Simulation summary

nickel (Ni), (110)-cut slab, about 7 Å thick | GGA-PBEsol | electronic density of states near the Fermi level (within about 0.2 eV): 1.776 states/eV per atom | near-EF spin polarization: -83.68 % | highest spin moment of any atom: 0.799 μ_B